First-principles data

Crystal & Symmetry & System & Method & Remark & Result \\
\hline
Ta5 Ti1 & P2$_1$/m & point defect Hf$_{\mathrm{Ti}}$, 1 in 4 & HSEsol & - & density of electronic states g(E) within roughly 0.4 eV on either side of the Fermi level 1.115 states/eV per atom \\
CsCl-type CoSi & Pm-3m & Re substituting for Co, 1 in 16 & HSE & - & density of electronic states g(E) within roughly 0.4 eV on either side of the Fermi level 0.127 states/eV per atom; spin polarization near the Fermi level 41.38 %; net magnetic moment of the simulation cell (spin only) 13.57 μ_B; max. atomic spin moment m$_s$ 1.101 μ_B \\
Cr1 Fe1 W1 & Imma & point defect Nb$_{\mathrm{W}}$, 1 in 12 & HSE & - & density of electronic states g(E) within roughly 0.4 eV on either side of the Fermi level 0.652 states/eV per atom \\
As1 Pd1 S1 & P2$_1$3 & - & WC & - & density of electronic states g(E) within roughly 0.4 eV on either side of the Fermi level 0.436 states/eV per atom \\
Fe1 Ge1 Mn2 N1 & I4/mcm & point defect Sn$_{\mathrm{Ge}}$, 1 in 8 & GGA-PBEsol & doubtful & density of electronic states g(E) within roughly 0.4 eV on either side of the Fermi level 0.955 states/eV per atom; spin polarization near the Fermi level -7.55 %; net magnetic moment of the simulation cell (spin only) 4.265 μ_B; max. atomic spin moment m$_s$ 1.085 μ_B \\
MgPt2In & I4/mmm & - & HSE & - & density of electronic states g(E) within roughly 0.4 eV on either side of the Fermi level 0.226 states/eV per atom \\
Pt5Au & P4/mmm & - & HSE & - & density of electronic states g(E) within roughly 0.4 eV on either side of the Fermi level 0.980 states/eV per atom \\
Ba2IrZnO6 & Fm-3m & - & GGA-PBEsol & not the ground state; doubtful: the moment doesn't fit the electron count, so bands are partly filled on this k-mesh & density of electronic states g(E) within roughly 0.4 eV on either side of the Fermi level 0.390 states/eV per atom; spin polarization near the Fermi level 22.14 %; max. atomic spin moment m$_s$ 1.100 μ_B \\